CuSnSbSe3 in P21/m, neutral Sn interstitial, 24-atom cell, from the pure elements
functional: PET-OMat-S (machine-learned potential)
formation energy: 0.69 eV

Ti2Ru3RhAl2 in Pmm2, neutral Rh vacancy, 32-atom cell, from the pure elements
functional: SevenNet-l3i5 (machine-learned potential)
formation energy: 2.22 eV

Pb8Se3Te5 in P2/m, neutral native Se interstitial, 32-atom cell, from the pure elements
functional: vdW-DF3-opt1
remark: doubtful: it includes the strain energy of another functional's geometry
formation energy: 1.32 eV

intermetallic RuPtNi2Al2 in P4mm, neutral Pt antisite on the Al site (8-fold site), 24-atom cell, from the pure elements
functional: AM05
remark: doubtful: it includes the strain energy of another functional's geometry
formation energy: 0.87 eV

MgSc2GeO6 in R3, neutral O interstitial, 40-atom cell, from the pure elements
functional: r²SCAN
formation energy: 1.90 eV

Pb4SSeTe2 in P2/m, neutral Se antisite on the S site, 32-atom cell, from the pure elements
functional: LDA
remark: doubtful: it includes the strain energy of another functional's geometry
formation energy: 0.08 eV

intermetallic SrZn in Pnma, neutral vacancy on the Zn sublattice, 32-atom cell, Sr-rich
functional: PBEsol
formation energy: 0.33 eV

HKO in P21/c, neutral vacancy on the O sublattice, 24-atom cell, from the pure elements
functional: MACE-MPA-0+D3(BJ) (machine-learned potential)
formation energy: 4.27 eV